Calculated properties

r²SCAN+rVV10 + transition-state theory with a kT/h prefactor run on regular Al-O bond near the interface of Al2O3 on cation-terminated In0.5Ga0.5As(001), 1.3 Å into the amorphous Al2O3 from interface 1, the upper cation-terminated (001) face of In0.5Ga0.5As against Al2O3, total charge 0, reaction: among the atoms of Al-O + H2, a step that breaks Ga-O, O-Al, O-Al and H-H and forms Ga-H, In-O and O-H (remark: one path at one site in one model; a more direct path may be much lower; not checked against measurements) finished: log10(k_reverse [s⁻¹]) at 125 °C, incl. ZPE = 1.5, log10(k_reverse [s⁻¹]) at 400 °C, incl. ZPE = 6.4
r²SCAN ΔSCF on r²SCAN+rVV10 geometries run on clean W(110), O atom (bonded to C and Si, and to W of the surface) of intact adsorbed SiMe3(OMe), coverage 0.88 × 10¹⁴ cm⁻² (remark: not checked against measurements) finished: core-level O 1s binding-energy shift (relative to O bonded to C and Si in gaseous SiMe3(OMe), after adding the adsorbate-free surface's work function) = 0.33 eV, initial-state part of the O 1s shift (relative to O bonded to C and Si in gaseous SiMe3(OMe), after adding the adsorbate-free surface's work function) = 2.93 eV, final-state (screening) part of the O 1s shift (relative to O bonded to C and Si in gaseous SiMe3(OMe), after adding the adsorbate-free surface's work function) = -2.60 eV
PBEsol run on interstitial carbon in the asymmetric (2 -3 5)/(-1 0 -1) boundary with 104° misorientation in MnP-structured NiSi, MLIP stability rank 76/147 (rank 1 most stable), solute coverage 0.79 atoms/nm² (remark: not checked against measurements; may depend on the cell's size) finished: impurity segregation energy measured from its most stable position in bulk NiSi (negative if trapped) = -0.15 eV
r²SCAN+rVV10 run on baddeleyite-type (P21/c) ZrO2 with Al substituting 6.25% of the cations, dopant-compensating vacancies on 1.56% of the O sites and additional uncompensated vacancies on 1.56% of the O sites, fully relaxed Zr30Al2O62 supercell, one special quasi-random structure (remark: not checked against measurements) finished: minimum pseudocubic lattice parameter = 5.133 Å, b_pc (a_pc ≤ b_pc ≤ c_pc) = 5.182 Å, longest pseudocubic lattice parameter = 5.290 Å
HSE06 on r²SCAN+rVV10 geometries run on nonpolar orthorhombic Pbcn polymorph of HfO2 in which Y occupies 12.5% and Ge occupies 6.25% of the metal sites while vacancies on 3.12% of the O sites maintain electroneutrality, fully relaxed Hf26Y4Ge2O62 supercell, one special quasi-random structure (remark: not checked against measurements) finished: energy above the polar orthorhombic phase (Pca2_1) = 60.3 meV per formula unit
r²SCAN+rVV10 run on (100) HfF4 surface, ligand transfer F* + Ga(NMe2)3 → NMe2* + GaF(NMe2)2, which hands NMe2 to a top Hf atom (originally bonded to 6 F), in-plane supercell area: 1.52 nm2 finished: d_N-Hf (new bond, product) = 1.96 Å
PBEsol (partly with r²SCAN force constants) + T-matrix and Boltzmann transport run on zinc blende SiC, point defect Ni_{C}, electrically neutral, 1x10^20 defects/cc (remark: the same calculation in r2SCAN missed its lab check; from a small supercell, whose images affect the defect strongly; the force constants are rough) finished: mean phonon-defect scattering rate at 2 THz (force-constant perturbation only) = 19 ns⁻¹, mean phonon-defect scattering rate at 3 THz (force-constant perturbation only) = 520 ns⁻¹, mean phonon-defect scattering rate at 4 THz (force-constant perturbation only) = 310 ns⁻¹, mean phonon-defect scattering rate at 6 THz (force-constant perturbation only) = 230 ns⁻¹, mean phonon-defect scattering rate at 8 THz (force-constant perturbation only) = 170 ns⁻¹, mean phonon-defect scattering rate at 12 THz (force-constant perturbation only) = 150 ns⁻¹
rev-vdW-DF2 run on Al/Ir-terminated IrAl(110) with adsorbed CH2NH (remark: this method missed its lab check on binding energies) finished: Gibbs adsorption energy within the harmonic approximation at 200 °C and 10 Pa = -0.28 eV, Gibbs adsorption energy within the harmonic approximation at 300 °C and 10 Pa = 0.00 eV, Gibbs adsorption energy within the harmonic approximation at 400 °C and 10 Pa = 0.27 eV
RPBE//r²SCAN+rVV10 run on α-cristobalite SiO2(101) with 4.9 single silanols per nm², reaction O-Co(C5H5)* + H2O → O-Co(OH)* + CpH (co-reactant's ligand exchange; following O-H* + CoCp2 → O-Co(C5H5)* + CpH; the grafted Co is bonded to one O and one OH of the surface), 1.63 nm² cell (remark: not checked against measurements; its electronic state is in doubt; the reference surface isn't in its lowest form; the reference surface relaxed to a lower form) finished: adsorption energy before reaction, E(adsorbed) − E(separated) = -0.60 eV
r²SCAN on HSE06 geometries run on Si, (O_{i}–S_{Si}) defect complex, charge +1, spin 1/2, about C1 symmetry, nucleus: S with 3 Si at 2.26 to 2.36 Å, part of the defect, 2.93 Å from the atom with the most spin (remark: the isotropic part lacks core polarization) finished: ³³S hfcc a_iso = 137 MHz, anisotropic ³³S hyperfine parameter b (A∥ = a + 2b) = 1.36 MHz
optB88-vdW//rev-vdW-DF2 run on cyclo[CH(SiH3)CHCHCHCH] on the Si termination of tetragonal MoSi2(112) (remark: the same calculation in rev-vdW-DF2 missed its lab check on binding energies) finished: Gibbs adsorption energy within the harmonic approximation at 200 °C and 10 Pa = -0.32 eV, Gibbs adsorption energy within the harmonic approximation at 300 °C and 10 Pa = -0.03 eV, Gibbs adsorption energy within the harmonic approximation at 400 °C and 10 Pa = 0.25 eV
PBEsol + transition-state theory with r²SCAN vibrations run on the Al adatom on Al-terminated D513 Ni2Al3(10-10), ideal cut, lowest-energy termination (remark: the same calculation in r2SCAN missed its lab check on pure metals' adatoms) finished: log10 of the surface-defect hopping diffusivity in cm²/s at 300 °C, transverse to [010] = -7.1
HSE06 (relaxed in HSE06) run on fluorine substituting for oxygen in amorphous InGaZnO4 with a low density of 5.53 g/cm³, per-site values, averaged (remark: a learned potential made the glass; not checked against measurements; some of its traps are shallow in r2SCAN, and may ionise in a larger cell) finished: (-/+) level's depth below the conduction band minimum = -0.46 eV
B2GP-PLYP-D3(BJ)//ωB97X-D3(BJ) run on gaseous MoF, name: molybdenum monofluoride (remark: not checked against measurements) finished: first vertical ionization energy = 7.95 eV, first adiabatic ionization energy = 7.90 eV, VEA = 0.78 eV
r2SCAN run on a-InGaZnO (In:Ga:Zn = 1:3:6), O atom (bonded to 2 Ga and 2 Zn; 2.50 Å from the defect) at an O vacancy holding one H (charge -1; as H on metal; the missing O was bonded to 2 Ga and 2 Zn; nearest metals Ga at 1.8 Å, Ga at 2.2 Å, Zn at 2.4 Å, Zn at 2.6 Å and Zn at 2.9 Å) (remark: not checked against measurements; a learned potential made the glass; metals trap two of the electrons, and in HSE06 such forms are almost never as stable as charge +1; without the cell's charged background, about 0.2 eV higher per unit of positive charge; with the core hole its sign may differ) finished: O 1s binding energy shift in the initial-state approximation, relative to the O mean in the pristine film = 0.67 eV, O 1s BE shift (initial state only, same atom, defective minus pristine) = 0.28 eV
detailed balance with unit sticking on r²SCAN+rVV10//rev-vdW-DF2 run on CO2 adsorbed on Ru(10-11) (remark: the same calculation in rev-vdW-DF2 missed its lab check on binding energies) finished: log10 of the rate constant for desorption in s⁻¹ at 200 °C = 4.4, log10 of the rate constant for desorption in s⁻¹ at 300 °C = 6.5, log10 of the rate constant for desorption in s⁻¹ at 400 °C = 8.0
HSE06-D3//r²SCAN+rVV10 run on atomic fluorine adsorbed on the AlN(10-10) surface with one NH2 on each topmost Al atom and one H on each topmost N atom, coverage of 1.08 × 10¹⁴ cm⁻² (remark: not checked against measurements) finished: E_slab+ads − E_slab − E_ads,free = -2.27 eV, adsorption energy relative to ½ F2 = -1.50 eV
r²SCAN molecular dynamics run on clean Cu(111), one impact of a neutral 5 eV F atom, incident perpendicular to a 0 K slab, targeted 0.1 Å from the uppermost Cu atom, undeflected path passing 0.10 Å from a top Cu atom and 1.36 Å from one 2.1 Å below the top, depths positive below and negative above the uppermost host atom (remark: one trajectory, not a mean) finished: depth of the incident particle at 1.1 fs = -2.81 Å, depth of the incident particle at 8.4 fs = -2.18 Å, depth of the incident particle at 15.2 fs = -1.55 Å, depth of the incident particle at 20.1 fs = -1.27 Å, depth of the incident particle at 29.2 fs = -1.63 Å, depth of the incident particle at 40.9 fs = -2.23 Å
PBEsol (partly with r²SCAN force constants) + T-matrix and Boltzmann transport run on cubic BAs (space group F-43m), point defect Co_{B}, q = -1, S = 3/2, without phonon–carrier scattering, n_def = 1×10²⁰ cm⁻³ (remark: the same calculation in r2SCAN missed its lab check on dopants that give free carriers; leaves out scattering by the defect's spin or reorientation; from a small supercell, whose images affect the defect strongly) finished: average phonon-defect scattering rate at 1.5 THz = 0.39 ns⁻¹, average phonon-defect scattering rate at 2 THz = 1.5 ns⁻¹, average phonon-defect scattering rate at 3 THz = 37 ns⁻¹, average phonon-defect scattering rate at 4 THz = 110 ns⁻¹, average phonon-defect scattering rate at 6 THz = 52 ns⁻¹, average phonon-defect scattering rate at 8 THz = 30 ns⁻¹
r²SCAN on r²SCAN+rVV10 geometries run on clean Co(0001), surface Co atom (bonded to 9 Co, and to C and O of the adsorbate; 0.1 Å above the adsorbate-free surface's top heavy atom) beside intact adsorbed MeCHO, coverage 1.19 × 10¹⁴ cm⁻² finished: Q_Bader of Co (ground state) = 0.12 e, Bader charge on Co in the core-hole state, including the charge of the hole = 0.00 e, ground-state spin moment localized on Co = 1.50 Bohr magnetons, local spin moment m_s(Co) with the core hole present = 0.29 Bohr magnetons
RPBE run on Ir/W2N(001) (single adatom, clean surface, tetragonal β-Mo2N structure type), reacted surface configurations included (remark: the same calculation in r2SCAN+rVV10 missed its lab check; it reacts with the surface, and a lower structure may well be missing; the surface is metastable, as it has a lower form) finished: adatom binding energy E_b, free-atom reference (positive = bound) = 6.55 eV
rev-vdW-DF2 with HSE06 band edges run on InAs, point defect Y_{In}, chemical potentials referenced to the elemental phases (remark: not checked against measurements) finished: defect formation energy E^f for a mid-gap Fermi level = -1.06 eV, preferred defect charge q with the electron chemical potential at mid-gap = 0.00 e
CCSD(T)//PBE0-D3(BJ) run on gas-phase reaction Zr(NMe2)4(CO) → Zr(NMe2)4 + CO (remark: not checked against measurements) finished: ΔH_diss(298 K) of the bond = 11.0 kJ mol⁻¹
r²SCAN on r²SCAN+rVV10 geometries run on RuAl(110) (clean surface), surface Al atom (bonded to 6 Ru and Al, and to O of the adsorbate; 0.1 Å above the adsorbate-free surface's top heavy atom) beside reacted NO (split into N (on Al and Ru) and O (on Al and Ru)), coverage 1.00 × 10¹⁴ cm⁻² (remark: other products may be lower) finished: Q_Bader of Al (ground state) = 1.93 e, Bader charge on Al in the core-hole state, including the charge of the hole = 0.86 e
PBEsol run on coincidence interface of Si-terminated NiSi2(111) with Ta-terminated WC-type TaN(0001), 7:12 coincidence cell, rotation angle 10.9°, TaN strained by -1% and -1% (remark: the same calculation in r2SCAN missed its lab check; an idealized interface) finished: work of adhesion per unit area = 3.70 J/m², W_sep, each face keeping its interfacial atoms = 3.70 J/m²
ωB97X-D3(BJ) run on transition state of the gas-phase reaction CoCp2 + Si(NH2)4 → Co(NHSi(NH2)3)Cp + CpH, doublet path; second reactant: a molecular model of an amino group; surface modeled: silicon nitride (remark: another of the model's groups binds in the highest saddle, which may lie too low) finished: r(Co–C) for the bond being broken = 3.10 Å, breaking-bond Co-C MBO = 0.21, r(H–N) for the bond being broken = 1.40 Å, breaking-bond H-N MBO = 0.28, incipient Co–N bond distance = 1.95 Å, Mayer bond order (MBO) of the Co–N bond being formed = 0.59
HSE06 on r²SCAN geometries run on a-InGaZnO (In:Ga:Zn = 3:1:2), In atom (bonded to 5 O; 3.35 Å from the defect) at an O vacancy holding one H (charge +1; as H on metal; the missing O was bonded to 3 In; nearest metals In at 2.0 Å, In at 2.3 Å, In at 2.5 Å, Zn at 3.6 Å and In at 3.7 Å) (remark: such values missed their lab check, which had only other elements; a learned potential made the glass) finished: C_Q(¹¹⁵In) = 166 MHz
rev-vdW-DF2 run on CH2C(O)CHC(CH2)O adsorbed on Sc/Si-terminated ScSi(010) (axes c < a < b) finished: total net Bader charge summed over the adsorbate atoms = -1.94 e, ΔΦ (after minus before adsorption) at one adsorbate per 1.16 nm² = 0.75 eV, maximum harmonic vibrational wavenumber of the adsorbate = 3118 cm-1
HSE06+D3(BJ)//r²SCAN+rVV10 run on Re2 cluster adsorbed on clean alpha-Al2O3(0001), minimum-energy configuration found, non-reacted with the surface (remark: the same calculation in r2SCAN+rVV10 missed its lab check; the program warned about an electronic state; the flat form isn't level) finished: energy per atom to break the cluster up completely into isolated adatoms on the surface = 1.65 eV, energy to remove one atom from the cluster as an isolated adatom = 3.31 eV, cohesive energy per atom of the adsorbed cluster, including its bonding to the surface, vs. free atoms (positive = bound) = 3.22 eV
r²SCAN+rVV10 on rescaled rev-vdW-DF2 geometries run on Cu_Ni in FM Ni(100) (site depth 3.4 Å) (remark: the same calculation in rev-vdW-DF2 missed its lab check on pure metals) finished: E_f(Cu_Ni) vs. solid Cu and FM bulk Ni = 0.21 eV, impurity segregation energy, E(this site) − E(same site type 5.2 Å deep) = 0.01 eV
HSE06 on r²SCAN geometries run on amorphous In-Zn-O with In:Zn = 1:5, In atom (neighbours O at 2.06, 2.15, 2.17, 2.19 and 2.29 Å; nearest metal Zn at 3.02 Å; 5.62 Å from the defect) at an O vacancy (charge +1; the missing O was bonded to 1 In and 3 Zn; nearest metals Zn at 1.7 Å, Zn at 2.3 Å, Zn at 2.4 Å, In at 2.6 Å and Zn at 3.3 Å) (remark: not checked against measurements; a learned potential made the glass; this method's Ga and In couplings were 30 to 70% too small in two measured radicals; the isotropic part lacks core polarization; this form is never the stable one in HSE06) finished: ¹¹⁵In Fermi contact hyperfine coupling = 90.0 MHz, weakest principal hyperfine coupling to the indium-115 nucleus = 87.0 MHz, principal ¹¹⁵In hyperfine coupling constant of intermediate magnitude = 87.0 MHz, largest-magnitude principal value of the ¹¹⁵In hyperfine tensor = 96.0 MHz
r2SCAN run on zinc blende SiGe, (H_{i}–F_{i}) defect complex, an ordered alloy, charge 0, C3v symmetry, atom: the defect's F, with 1 Si as neighbours finished: on-site force constant along the stiffest axis (all other atoms fixed) = 17.5 eV/Å², on-site IFC (intermediate axis, other atoms fixed) = 4.95 eV/Å², self-force constant along the softest principal axis with the rest of the lattice frozen = 4.93 eV/Å²